Simulation summary

MnAl₂C₂ (space group P2/c) | DFT-r2SCAN | largest atomic magnetic moment: 4.16 μ_B | volume magnetization μ0M: 0.00 T | E(lowest non-FM order) − E(FM): -90.9 meV per magnetic atom
CsPF₆ (cesium hexafluorophosphate) (space group Pa3̄) | an optimally tuned hybrid (PBE-based, with a spin-orbit correction) | calculated difference between the minimum direct gap and the fundamental gap with the optimally tuned hybrid functional: 0.06 eV